Compound  System  Method  Remark  Electromechanical coupling coefficient k_t² [%]
wurtzite AlN with Ga on 16.7% of the cation sites and Gd on 16.7% of the cation sites  stress-free, one quasi-random Al32Ga8Gd8N48 cell  DFT (r2SCAN)  the same calculation in r2SCAN+rVV10 missed its lab check  6.3
GaN (wurtzite), Gd content 16.7% of cation sites  (0001) epitaxial film, -2% biaxial strain, alloy modeled by one Ga40Gd8N48 SQS  DFT (r2SCAN)  not checked against measurements  1.4
AlN (wurtzite), In content 25% of cation sites  fully relaxed, single Al36In12N48 SQS  r2SCAN+rVV10  this method missed its lab check  5.6
GaN (wurtzite), Mg content 4.17% and Zr content 4.17% of cation sites  fully relaxed, single Ga44Mg2Zr2N48 SQS  hybrid DFT (HSE06)  not checked against measurements  2.5
AlN (wurtzite), Ga content 83.3% of cation sites  fully relaxed, single Ga40Al8N48 SQS  DFT (LDA)  the same calculation in r2SCAN+rVV10 missed its lab check  2.1
AlN (wurtzite), Mg content 8.33% and Hf content 8.33% of cation sites  (0001) epitaxial film, 0% biaxial strain, alloy modeled by one Al40Mg4Hf4N48 SQS  DFT (r2SCAN)  the same calculation in r2SCAN+rVV10 missed its lab check  10.5
wurtzite-type ZnO containing Si at 4.17% of cation sites and charge-balancing cation vacancies at 4.17% of cation sites  fully relaxed, single Zn44Si2O48 SQS  DFT (r2SCAN)  not checked against measurements  7.4
wurtzite ZnO with Ca on 16.7% of the cation sites  stress-free, one quasi-random Zn40Ca8O48 cell  r2SCAN+rVV10  not checked against measurements  16.8
AlN (wurtzite), In content 4.17% of cation sites  fully relaxed, single Al46In2N48 SQS  DFT (r2SCAN)  the same calculation in r2SCAN+rVV10 missed its lab check  6.1
Al0.75Sc0.25N (wurtzite), La content 8.33% of cation sites  (0001) epitaxial film, -3% biaxial strain, alloy modeled by one Al32Sc12La4N48 SQS  r2SCAN+rVV10  this method missed its lab check  8.2
GaN (wurtzite), Sc content 41.7% of cation sites  (0001) epitaxial film, +3% biaxial strain, alloy modeled by one Ga28Sc20N48 SQS  DFT (PBEsol)  not checked against measurements  35.6
wurtzite Al0.67Sc0.33N with Si on 8.33% of the cation sites and C on 8.33% of the anion sites  fully relaxed, single Al28Sc16Si4C4N44 SQS  DFT (PBEsol)  the same calculation in r2SCAN+rVV10 missed its lab check  25.1